Computed values

MS-B86bl gives Au incorporated on the Pd sublattice in orthorhombic PdAg5 in Cmmm (sublattice concentration 1/6) (remark: doubtful: it includes the strain energy of another functional's geometry) a substitution energy E_sub of 0.03 eV.

PET-OMat-S+D3(BJ) (machine-learned potential) gives vanadium incorporated on the Ru sublattice in FeSi-type RuSi (sublattice concentration 1/16) a substitution energy E_sub of 0.41 eV.